DFT results

ZrHfZn₂N₄ (P2/m) / GGA-PBEsol / lowest Γ-point phonon frequency excluding acoustic modes (imaginary reported as negative): 51.11 cm-1 / ⟨ε∞⟩: 9.713 / directionally averaged long-wavelength refractive index: 3.117
PdPtIr₂ (P4/mmm) / HSE06 hybrid DFT / lowest Γ-point phonon frequency excluding acoustic modes (imaginary reported as negative): 96.44 cm-1
SnIr₇ (Fm3̄m) / PET-OMat-S (machine-learned potential) / lowest Γ-point phonon frequency excluding acoustic modes (imaginary reported as negative): 85.56 cm-1
SnZn₃CdO₆ (R3m) / GGA-PBEsol / lowest Γ-point phonon frequency excluding acoustic modes (imaginary reported as negative): 43.21 cm-1
VHfSi (P6̄2m) / PET-OMat-S (machine-learned potential) / lowest Γ-point phonon frequency excluding acoustic modes (imaginary reported as negative): 106.2 cm-1
GePb₆C₆Sn (R3m) / SevenNet-0 (machine-learned potential) / lowest Γ-point phonon frequency excluding acoustic modes (imaginary reported as negative): 12.89 cm-1
Al₃Ni (Pmmm), +1.6% (001) biaxial strain, out-of-plane dimension fixed / EAM (force field) / lowest Γ-point phonon frequency excluding acoustic modes (imaginary reported as negative): 135.1 cm-1
LuLi₂NaP₂ (P3̄m1) / MACE-MPA-0 (machine-learned potential) / lowest Γ-point phonon frequency excluding acoustic modes (imaginary reported as negative): 118.0 cm-1
SnCo₂Ti (P4/mmm), biaxial ε∥ = -0.5%, (001) plane / MACE-MPA-0 (machine-learned potential) / lowest Γ-point phonon frequency excluding acoustic modes (imaginary reported as negative): 126.6 cm-1
AlMgY₂ (P4/mmm) / GGA-PBEsol / lowest Γ-point phonon frequency excluding acoustic modes (imaginary reported as negative): 112.8 cm-1
AlIn₅P₄Sb₂ (Pmm2) / PET-OMat-S (machine-learned potential) / lowest Γ-point phonon frequency excluding acoustic modes (imaginary reported as negative): 38.95 cm-1
PdPtSi₂ (R3m) / PET-OMat-S (machine-learned potential) / lowest Γ-point phonon frequency excluding acoustic modes (imaginary reported as negative): 62.98 cm-1
SnGa₂Cu₂ (P3̄m1) / HSE12 / lowest Γ-point phonon frequency excluding acoustic modes (imaginary reported as negative): 58.99 cm-1
InCr₂TaB₄ (Pmmm) / GGA-PBEsol / lowest Γ-point phonon frequency excluding acoustic modes (imaginary reported as negative): 84.43 cm-1
C8H6O4 (P-1), at 1 GPa / r2SCAN+D3(BJ) / lowest Γ-point phonon frequency excluding acoustic modes (imaginary reported as negative): 76.61 cm-1
Cu₂CaTe₂ (P3̄m1) / GGA-PBEsol / lowest Γ-point phonon frequency excluding acoustic modes (imaginary reported as negative): 28.77 cm-1